First-principles data

| Compound | Case | Theory | Remark | Result |
|---|---|---|---|---|
| bilayer of GaSe-type In2SSe (S-In-In-Se from the bottom) on GaSe-type In2SSe (Se-In-In-S from the bottom) in AbbA AbbA stacking | sites lettered from the bottom, anions in capitals | DFT (LDA) | not checked against measurements | E$_{rel}$ (reference: AbbA BccB stacking) 86.81 meV per unit cell; interlayer distance between facing atomic planes 3.655 Å |
| parallel bilayer of GaSe-type GaTe in AbbA AbbA stacking | sites lettered from the bottom, anions in capitals | HSE06-D3(BJ) on r2SCAN+rVV10 geometries | not checked against measurements; sensitive to the layer spacing, which this method didn't relax | E$_{rel}$ (reference: AbbA BccB stacking) 146.70 meV per unit cell |
| bilayer of GaSe-type GaInS2 (S-In-Ga-S from the bottom) on GaSe-type GaInS2 (S-Ga-In-S from the bottom) with its upper layer shifted 1/6 of the cell's long diagonal from AbbA AbbA stacking | sites lettered from the bottom, anions in capitals, AbbA BccB is at 1/3 | r2SCAN+rVV10 | not checked against measurements | E$_{rel}$ (reference: AbbA BccB stacking) 42.83 meV per unit cell; interlayer distance between facing atomic planes 3.443 Å; potential step ΔV (upper minus lower vacuum) 1.3 mV |
| bilayer GaS with parallel layers in the AbbA AbbA stacking | at -2% biaxial strain, sites lettered from the bottom, anions in capitals | HSE06-D3(BJ) on r2SCAN+rVV10 geometries | not checked against measurements; sensitive to the layer spacing, which this method didn't relax | E$_{rel}$ (reference: AbbA BccB stacking) 85.29 meV per unit cell |